DFT results

Ba2SbBr (R-3m, no. 166) | rSCAN | hole mass (harmonic mean over directions) 0.697 m_e
Mg3TeSe2 (Immm, no. 71), (010) plane strained biaxially by -2% | r2SCAN | hole mass (harmonic mean over directions) 0.445 m_e | energy relative to the unstrained cell 7.697 meV/atom | mean in-plane stress, positive in tension -2.874 GPa
SnGeS2Se2 (Cm, no. 8), (100) plane strained biaxially by -1% | AK13 | hole mass (harmonic mean over directions) 0.964 m_e
C20H46N2O2Zn2 (P-1, no. 2) | LDA | hole mass (harmonic mean over directions) 2.748 m_e
Ca2Al2O5 (Ima2, no. 46), at p = 4 GPa | HSE06 (remark: doubtful) | hole mass (harmonic mean over directions) 1.226 m_e
C14H6Br2O2 (P-1, no. 2) | rVV10 | hole mass (harmonic mean over directions) 3.805 m_e
Cu2Tl2SiGeSe8 (C2), on the lattice of Cu2In2SiGeSe8 | r2SCAN | hole mass (harmonic mean over directions) 0.249 m_e
Pb4GaTaO8 (Cmmm) | PBEsol | hole mass (harmonic mean over directions) 0.440 m_e
SrGeF (R-3m, no. 166) | r2SCAN | hole mass (harmonic mean over directions) 0.870 m_e
PbFI, two-dimensional crystal | PBEsol (remark: doubtful) | hole mass (harmonic mean over directions) 0.464 m_e
ScBiO3 (C2/m, no. 12) | mBJ | hole mass (harmonic mean over directions) 1.874 m_e
ramsdellite TiO2 | r2SCAN | hole mass (harmonic mean over directions) 1.944 m_e; vs measured: TiO2 (anatase, I41/amd): hole mass = 0.8 m_e
SnBrI (Pnma), +1.5% biaxial strain in the (001) plane, other dimensions held | rVV10 | hole mass (harmonic mean over directions) 0.586 m_e | energy relative to the unstrained cell 1.851 meV/atom | mean in-plane stress, positive in tension 0.541 GPa
C26H10F2N4S2 (P-1), at 3 GPa | rVV10 (remark: doubtful: the cell isn't fully relaxed) | hole mass (harmonic mean over directions) 1.313 m_e
Pb2MgZnS4 (Pmm2, no. 25) | TASK | hole mass (harmonic mean over directions) 0.453 m_e
ZnGa2S4 (Fd-3m, no. 227) | TASK | hole mass (harmonic mean over directions) 0.687 m_e